Computed values

| Compound | Symmetry | Theory | Near-Fermi-level density of states (DOS, window half-width ≈ 0.2 eV) [states/eV per atom] | Spin polarization near the Fermi level [%] | Largest local spin magnetic moment μ_spin [μ_B] |
|---|---|---|---|---|---|
| MnPtPdNi5 | Pmmm | DFT-PBE | 1.446 | -39.15 | 3.292 |